Formula & System & Method & Result \\
\hline
[Ru(CH2N5)(CH3N5)(OH)2(H2O)2](aq) & octahedral, doublet, ligand bound by 2 ring N, protonated at ring N; ligand, in any protonation state: 5-aminotetrazolate & B3LYP-D4/C-PCM with no outer waters & O-H bond length of the most positive H 0.972 Å; zero-point energy 518.8 kJ/mol; coordination number of Ru 6 \\
aqueous [Cu(C3H4N2)3(H2O)2]²⁺ & square pyramidal, doublet, ligand bound by 3 ring N, protonated at ring N ×3; ligand, in any protonation state: imidazole & B3LYP-D4/C-PCM with no outer waters & O-H bond length of the most positive H 0.971 Å; zero-point energy 706.9 kJ/mol; coordination number of Cu 5 \\
aqueous species La(C2O4)2(H2O)4⁻ & dodecahedral, singlet, ligand bound by 4 carboxyl O; ligand, in any protonation state: oxalate & B3LYP-D4/C-PCM with no outer waters & O-H bond length of the most positive H 0.970 Å; zero-point energy 377.6 kJ/mol; coordination number of La 8 \\
aqueous species Cu(NO3)3(H2O)2⁻ & square pyramidal, doublet, ligand bound by 3 O; ligand, in any protonation state: nitrate & B3LYP-D4/C-PCM with no outer waters & O-H bond length of the most positive H 0.971 Å; zero-point energy 255.1 kJ/mol; coordination number of Cu 5 \\
[TiCl5(H2O)]2- in aqueous media & octahedral, doublet & B3LYP-D4/C-PCM with no outer waters & O-H bond length of the most positive H 0.972 Å; zero-point energy 77.5 kJ/mol; coordination number of Ti 6 \\
[Ir(C2H3N3)(H2O)5]³⁺ complex in water & octahedral, singlet, ligand bound by 1 ring N, protonated at ring N; ligand, in any protonation state: 1,2,4-triazole & B3LYP-D4/C-PCM with no outer waters & O-H bond length of the most positive H 0.976 Å; zero-point energy 509.1 kJ/mol; coordination number of Ir 6 \\
[Cu(C5H7O2)2(H2O)2](aq) & octahedral, doublet, ligand bound by 4 carbonyl O; ligand, in any protonation state: acetylacetonate & B3LYP-D4/C-PCM with no outer waters & O-H bond length of the most positive H 0.970 Å; zero-point energy 707.1 kJ/mol; coordination number of Cu 6 \\
[VO(C2H4NO2)(H2O)3]+ in water & distorted octahedral, doublet, ligand bound by 1 amine N and 1 carboxyl O; ligand, in any protonation state: glycinate & B3LYP-D4/C-PCM with no outer waters & O-H bond length of the most positive H 0.972 Å; zero-point energy 390.7 kJ/mol; coordination number of V 6 \\
[Co(C2H6NO)(H2O)4]2+ cation in aqueous media & octahedral, singlet, ligand bound by 1 alcohol O and 1 amine N; ligand, in any protonation state: ethanolamine & B3LYP-D4/C-PCM with no outer waters & O-H bond length of the most positive H 0.974 Å; zero-point energy 511.3 kJ/mol; coordination number of Co 6 \\